Computed values

Calculations on valence-band holes in Sr₄SnTe₅ (space group I4/mmm, No. 139) with HSE06 with spin–orbit coupling yield a thermoelectric power (TEP) at 900 K with doping of 1e+18 per cubic centimetre of 520 μV/K, a thermoelectric power (TEP) at 900 K with doping of 1e+19 per cubic centimetre of 329 μV/K, a thermoelectric power (TEP) at 900 K with doping of 1e+20 per cubic centimetre of 160 μV/K and a thermoelectric power (TEP) at 900 K with doping of 1e+21 per cubic centimetre of 67 μV/K.

With r²SCAN with spin–orbit coupling, we obtain for holes in AgHgPS4 (space group Pc) a maximum power factor divided by relaxation time at 300 K of 5.3 ×10¹⁰ W/(m K² s), a maximum power factor divided by relaxation time at 600 K of 12 ×10¹⁰ W/(m K² s) and a maximum power factor divided by relaxation time at 900 K of 17 ×10¹⁰ W/(m K² s).

Calculations on Sr₆YSc(BO₃)₆ (space group R3̄, No. 148) with r2SCAN meta-GGA yield a band center of the strongest IR absorption of 1195 cm⁻¹, an intensity of the strongest infrared line of 7388 km/mol, a summed IR intensity ΣI_IR of 24876 km/mol and a maximum polar-mode LO frequency ωLO of 1355 cm⁻¹.

With r2SCAN meta-GGA, we obtain for double hexagonal close-packed La (remark: has imaginary modes; without LO-TO splitting) a maximum zone-center phonon frequency (no LO-TO splitting) of 69 cm⁻¹.

With r²SCAN with spin–orbit coupling, we obtain for valence-band holes in Ba₃Bi₂O₆ (space group P1̄, No. 2) (remark: The holes are so heavy that they may hop rather than move in bands, which the calculation assumes) a thermoelectric power (TEP) at 300 K with doping of 1e+18 per cubic centimetre of 658 μV/K, a thermoelectric power (TEP) at 300 K with doping of 1e+19 per cubic centimetre of 460 μV/K, a thermoelectric power (TEP) at 300 K with doping of 1e+20 per cubic centimetre of 262 μV/K and a thermoelectric power (TEP) at 300 K with doping of 1e+21 per cubic centimetre of 64 μV/K.

Calculations on valence-band holes in NbBr₄ (space group C2/m, No. 12) with HSE06 with spin–orbit coupling (remark: The holes are so heavy that they may hop rather than move in bands, which the calculation assumes) yield a thermoelectric power (TEP) at 900 K with doping of 1e+18 per cubic centimetre of 819 μV/K, a thermoelectric power (TEP) at 900 K with doping of 1e+19 per cubic centimetre of 626 μV/K, a thermoelectric power (TEP) at 900 K with doping of 1e+20 per cubic centimetre of 428 μV/K and a thermoelectric power (TEP) at 900 K with doping of 1e+21 per cubic centimetre of 232 μV/K.

Calculations on Cs₂PtSb₂ (space group Cmcm, No. 63) with r²SCAN and r²SCAN+rVV10 yield a high-frequency dielectric constant ε∞ of 8.26, an ionic contribution to the dielectric constant of 4.49, an optical refractive index of 2.87, a birefringence of 0.615, a normal-incidence reflectivity from ε∞ of 0.234 and an electronic polarisability of 32.4 Å³ per formula unit.

With r2SCAN meta-GGA, we obtain for LaP₅ (space group P2₁/m, No. 11) an E_form of -0.69 eV/atom.

With r2SCAN meta-GGA, we obtain for Al₃O₃(PO₄) (space group R3m, No. 160) a highest linear electro-optical (Pockels) coefficient of 1.31 pm/V, a maximum n³r of 6.07 pm/V and a maximum electro-optic figure of merit n³r/ε (ε along the field) of 0.86 pm/V.

With r²SCAN+U, we obtain for K₂Co(H₂P₂O₇)₂·2H₂O (space group P1̄, No. 2) (at T = 300 K) a lattice thermal conductivity along the a axis within a single 100 nm grain of 1.3 W/(m·K), a phonon thermal conductivity in the b direction inside one 100 nm grain of 1.1 W/(m·K) and a phonon thermal conductivity in the c direction inside one 100 nm grain of 1.2 W/(m·K).

With r²SCAN with spin–orbit coupling, we obtain for Cu₂ScGaO₄ (space group P3̄m1, No. 164) (remark: The undoped crystal's own electrons and holes change the coefficient by 10 μV/K or more up to 10¹⁸ per cm³ at 900 K, and the second set's often at heavier doping and lower temperature too. Those values hang on the gap, and on giving electrons and holes the same relaxation time. r2SCAN usually makes a gap too narrow. HSE06 gives these bands a gap of 2.50 eV) an intrinsic conductivity normalised by the relaxation time τ at 900 K of 0.0038 ×10¹⁸ per Ω m s.

Calculations on SrNi₂TeO₆ (space group R3, No. 146) (at T = 600 K) with r²SCAN+U yield a lattice component of thermal conductivity (κl) of 2.5 W/(m·K), a monoisotopic lattice thermal conductivity of 2.5 W/(m·K), a lattice thermal conductivity κL for 100 nm grains of 2.0 W/(m·K), a lattice thermal diffusivity of 0.76 mm²/s, a ρc_v of 3.28 MJ/(m³ K) and a heat-capacity-weighted phonon–phonon linewidth in per cent of frequency of 4.7.